1. InGa2P2As (space group I-4m2), at 2 GPa: evGW0@r2SCAN calculated energy gap 1.9 eV